Simulation summary

r²SCAN+rVV10 gives Ir(100) slab, initially bare, with O surface coverage of 0.9 atoms per square nanometre (1.18 nm^2 surface supercell) (remark: from a provisional projection) a ⟨ICOHP⟩ of O–Ir bonds, added O bound to 2 Ir of -4.90 eV and an average O–Ir ICOBI of added O atoms coordinated to 2 Ir of 0.63.